Computed values

Calculations on the reaction Ru(Me-amd)2(CO)2* + H* → Ru(Me-amd)(CO)2* + HMe-amd* on Ru/Si-terminated CsCl-type RuSi(110) (HMe-amd: N,N'-dimethylacetamidine, Me-amd: N,N'-dimethylacetamidinate) with RPBE//rev-vdW-DF2 (remark: the saddle is only one stage's, and another may be higher; the barrier may be far too high, as the path may not begin at the reactant's lowest pose; DFT didn't follow the whole path; the top lies below the separated reactants or products) yield an activation energy relative to the separately adsorbed reactants of -0.10 eV. With HSE06 (partly with r2SCAN force constants) + T-matrix and Boltzmann transport, we obtain for gadolinium on the gallium site (Gd(Ga)) in β-Ga2O3 (space group C2/m) (1 × 10²⁰ charge-neutral defects per cm³ on octahedral gallium sites, mean over crystal directions) (remark: the same calculation in r2SCAN missed its lab check) a lattice thermal conductivity κL at 200 K of 18.2 W/m-K, a lattice thermal conductivity κL at 400 K of 9.37 W/m-K and a lattice thermal conductivity κL at 600 K of 6.49 W/m-K. Calculations on the hydrogen–carbon complex (H(i)–C(As)) in CuAu-I ordered InGaAs2 (space group P-4m2) (In and Ga in alternate (001) planes (the real alloy is mostly random), charge 0, Cs symmetry, local vibrational mode: the highest of 6, mainly a stretch of C-H) with r²SCAN (remark: the structure may be metastable in r2SCAN) yield a vibrational frequency in the harmonic approximation of 2855 1/cm, a harmonic wavenumber for a supercell of 64 lattice sites with single-k-point sampling of 2882 1/cm, a harmonic vibrational frequency of the deuterated defect (H → D) of 2095 1/cm and a harmonic wavenumber ν̃ with the defect's carbon-12 atom replaced by carbon-13 of 2847 1/cm. Calculations on the band of the O-C stretch of CH bonded to two C and O (mixed with the Si-O stretch of OH bonded to Si; the lower in wavenumber of 2 such; one mode per cell) at the reacting site after the step O-SiMe3* + [AlMe2(OiPr)]2 → O-Al2Me3(OiPr)2* + SiMe4 (earlier: SiMe3(NMe2) binds at O-H and loses NMe2 as HNMe2) on α-cristobalite SiO2(101) with 4.9 single silanols per nm² (1.6 nm² cell) with rev-vdW-DF2 (remark: the product may have lower forms) yield a d_avg of the bonds involved in the stretching mode of 1.458 Å. Calculations on an interstitial Ir atom in low-density a-SiO2 (q = 0, average of the lowest-energy sites of the cells) with r²SCAN (remark: this method missed its lab check; the glass is a bond-switching model) yield a minimum interatomic distance to Ir of 1.89 Å. With RPBE//rev-vdW-DF2, we obtain for CH3 on Si-terminated C54 TiSi2(111) with 8.8 preadsorbed Br atoms per nm² (slab area 1.36 × 10⁻¹⁴ cm² per cell) (remark: the same calculation in rev-vdW-DF2 missed its lab check on clean surfaces; the surface itself rearranges; the layer rearranges into a lower form than its reference; the search may have missed a lower arrangement of the layer; may include a further rebuilding of the surface; the layer is metastable) a binding energy to the surface (negative if bound) of -1.54 eV and a change in E_ads with respect to the pristine surface (positive = less strongly bound) of 0.17 eV. With r²SCAN, we obtain for a Zn atom (bonded to 4 O at 1.90 to 2.03 Å) (the lower in coupling of 2 such) in amorphous indium gallium zinc oxide with an atomic ratio of In:Ga:Zn = 1:1:2 (non-defective cell, melt-quench realization 8) (remark: such values missed their lab check; a learned potential made the glass) a ⁶⁷Zn quadrupole coupling C_Q (eQV_zz/h) of -21.5 MHz and an EFG asymmetry parameter η of 0.65. Calculations on a Ga atom (bonded to 4 O; 2.50 Å from the defect) at an O vacancy holding two H (charge 0; as two H on metals; the missing O was bonded to 2 Ga and 1 Zn; nearest metals Ga at 1.8 Å, Ga at 1.9 Å, Zn at 2.5 Å, Ga at 2.6 Å and Zn at 3.2 Å) in amorphous indium gallium zinc oxide with an atomic ratio of In:Ga:Zn = 1:3:6 with r²SCAN (remark: not checked against measurements; a learned potential made the glass; with the core hole its sign may differ) yield an initial-state Ga 1s binding energy relative to the average for gallium in the defect-free film of -0.42 eV and an initial-state Ga 1s core-level binding energy shift relative to the same atom in the defect-free structure of 0.11 eV. Calculations on the vacancy–aluminum complex (v(Mg)–Al(Mg)) in MgO (most stable geometry for each charge state) with HSE06 (remark: not checked against measurements) yield a defect relaxation volume in charge state +1 at EF = E_VBM of -2.0 Å3 and a relaxation volume for q = +1, EF at the CBM of 8.4 Å3. Calculations on an In atom (with a share of the trapped electrons; neighbours O at 2.06, 2.14, 2.15 and 2.45 Å; nearest metal In at 2.85 Å; 2.05 Å from the defect) at an O vacancy (charge 0; the missing O was bonded to 3 In and 1 Zn; nearest metals In at 2.1 Å, In at 2.1 Å, Zn at 2.6 Å, In at 2.9 Å and Zn at 3.7 Å) in amorphous indium gallium zinc oxide with an atomic ratio of In:Ga:Zn = 10:1:1 with LAK ΔSCF on r2SCAN geometries (remark: not checked against measurements; a learned potential made the glass) yield an indium 3d core-level binding energy minus its mean value in the film without defects of -0.30 eV. With r2SCAN+rVV10, we obtain for B2H6 on amorphous HfO2 (6.7 F per nm²) (undissociated, 0.84 molecules/nm²) (remark: one small patch, and a learned potential made the glass; the surface is metastable, as it has a lower form) a minimum H-Hf distance between adsorbate H and surface Hf of 2.38 Å and a largest Δr(B–H) upon adsorption of 0.013 Å. Calculations on substitutional Sb on the Bi site in freestanding BiOCl monolayer with HSE06 (remark: the defect holds the carrier little better than the perfect sheet does; such values missed their lab check) yield a transition level (0/2-) above Ev of 4.09 eV, a transition level (0/2-) below Ec of -0.32 eV and a (0/-2) charge transition level relative to the vacuum level of -4.09 eV. Calculations on the band of the symmetric C-H stretch of CH3 bonded to N (the higher in wavenumber of 2 such; 3 modes per cell) at the reacting site after the step N-H* + Hf(NMe2)4 → N-Hf(NMe2)3* + HNMe2 on β-Si3N4(10-10) with surface densities of 4.5 nm⁻² for NH2 and 4.5 nm⁻² for NH (computational cell 1.3 nm² in area) with r2SCAN+rVV10 (remark: the product may have lower forms) yield a d_avg of the bonds involved in the stretching mode of 1.103 Å and a bond-projected interatomic force constant in Cartesian coordinates of 26.8 eV/Å². With ωB97X-D3(BJ), we obtain for CuCl + HBr → CuBr + HCl (gas-phase protonolysis) a reaction entropy change ΔS at 298 K and a pressure of 1 bar of -0.7 J/(mol K) and a zero-point vibrational energy contribution to the heat of reaction of 1.2 kJ/mol. With r2SCAN ΔSCF, we obtain for the beryllium–beryllium complex (Be(i)–Be(Ga)) in GaN (charge +1, atom: Be with 4 N at 1.67 to 1.86 Å, 1 Be at 1.90 Å and 3 Ga at 2.31 to 2.41 Å, part of the defect) (remark: such values missed their lab check, which had only other elements; functionals differ on Be's initial-state shifts) an initial-state contribution to the Be 1s core-level shift relative to substitutional Be on the Ga site in charge state -1 of 1.93 eV and a final-state contribution to the Be 1s core-level shift relative to Be on the Ga site in charge state -1 of -0.11 eV. With LAK on r2SCAN geometries, we obtain for GaP (F-43m) with Te on 3.12% of the P sites (7.7×10²⁰ cm⁻³) (periodic array of neutral dopants, at the undoped r2SCAN lattice, no spin-orbit coupling) (remark: the same calculation in HSE06 missed its lab check) a theoretical ΔEg (undoped host, same electron density, jellium background) of 0.000 eV. Calculations on Si on C's site at the Si core of the 90° Shockley partial in SiC (space group F-43m) (Burgers vector 1/6⟨112⟩, line along ⟨110⟩, glide plane (111), core structure: glide set, with the double-period reconstruction, one defect per 12.3 Å of line) with r²SCAN yield a distance between silicon and its closest atom in the bulk, charge 0 of 2.15 Å, a q_Löwdin(Si), bulk, defect charge 0 of -0.18 e and a ΔV_rel (bulk, q = 0) of 15.8 Å3. With r2SCAN+rVV10, we obtain for the reaction N-TiI3* + NH3 → N-TiI2(NH2)* + HI (co-reactant's ligand exchange; following N-H* + TiI4 → N-TiI3* + HI; the grafted Ti is bonded to one N and two NH of the surface) on TiN(111), with a full layer of NH in the places of the next N (0.93 nm² cell) (remark: the reference surface isn't in its lowest form) a zero-point vibrational contribution to the activation energy out of the adsorbed precursor state of -0.19 eV, a ΔE_ZPE of the TS with respect to the separated reactants of -0.11 eV, a zero-point vibrational energy (ZPVE) correction to the adsorption energy of the reactant before it reacts of 0.08 eV and a zero-point energy correction to the reaction energy from the separated reactants to the separated products of -0.10 eV. With rev-vdW-DF2//r2SCAN+rVV10, we obtain for a neutral Se atom on Ge's site in clean Ge(111)-(2×2) with adatoms (slab model with a 1.66 nm² lateral cell) (remark: r2SCAN+rVV10 missed its lab check) a ΔE_seg(6→1, 3-fold site), negative = favourable of -1.74 eV and a segregation energy from the 6th to the 3rd atomic layer, negative if favorable of -0.92 eV. Calculations on the reactant complex of the gas-phase ligand exchange Cu(dmap)2 + SiH3N(CH3)2 → Cu(N(CH3)2)(dmap) + SiH3OCH(CH2N(CH3)2)(CH3) (doublet; dmap: 1-dimethylamino-2-propoxide) with PW6B95-D3(BJ)//ωB97X-D3(BJ) (remark: not checked against measurements) yield a relative enthalpy at 298 K (vs. separated reactants) of -27.7 kJ/mol. Calculations on a freestanding (001)-oriented monoclinic Hf0.5Zr0.5O2 (P21/c) thin film with a thickness of 6 cation layers (Hf and Zr in alternate planes, 2×1 cell, bare, doped with 1 Ce for Hf per 53 Å² cell, dopants in the outermost cation layer at the face with the lower vacuum level before doping) with r2SCAN+rVV10 (remark: not checked against measurements; the k-mesh can miss a band edge) yield an IE at the face with the higher vacuum level in the undoped film of 8.11 eV, a surface ionization energy, face with the lower undoped-film vacuum level of 7.00 eV, an electron affinity at the face with the higher vacuum level before doping of 6.18 eV, an EA on the side with the lower vacuum level before dopant incorporation of 5.08 eV and a theoretical band gap (counting any surface states) of 1.92 eV. Calculations on an In atom (bonded to 5 O at 2.06 to 2.62 Å) in amorphous indium gallium zinc oxide with an atomic ratio of In:Ga:Zn = 2:3:1 (non-defective cell, melt-quench realization 3) with r²SCAN (remark: such values missed their lab check, which had only other elements; a learned potential made the glass) yield a nuclear quadrupole interaction constant C_Q(¹¹⁵In) of 520 MHz and an EFG asymmetry parameter η of 0.24. With r²SCAN, we obtain for antimony-doped CdTe (F-43m) with a dopant concentration of 9.0×10²⁰ atoms/cm³ (6.25% of the tellurium replaced) (periodic impurity array (q = 0), undoped r2SCAN+rVV10 latt. params., w/o SOC) (remark: the same calculation in HSE06 missed its lab check) a theoretical carrier-induced bandgap shift at matched hole density (undoped host, uniform neutralising background) of 0.028 eV, a blue shift of the absorption edge of the undoped host at the same hole concentration in jellium of 0.413 eV, a conductivity effective mass of the undoped host with an equal hole concentration in jellium of 0.644 m_0 and an unscreened ħω_p (undoped host, same hole concentration in jellium) of 1.39 eV. Calculations on Si2H6* → SiH3SiH2* + H* on Mo(321) precovered with 10.8 F/nm² (slab area 1.11 × 10⁻¹⁴ cm² per cell) with optB88-vdW//rev-vdW-DF2 (remark: the same calculation in rev-vdW-DF2 missed its lab check on clean surfaces' barriers; an adsorbate has partly split; an adsorbed state may be short-lived; it may split as it lands; the saddle is mainly another motion than the bond's breaking) yield a forward activation barrier from the adsorbed reactant of 0.13 eV.